Computed values

formula & system & theory & mean O–Ca distance (defect O to 4 Ca neighbours) [Å] \\
\hline
fluorite calcium fluoride & v$_{\mathrm{F}}$-O$_{\mathrm{F}}$ pair, defect charge -1, point group C2v & RPBE at r2SCAN's lattice & 2.214 \\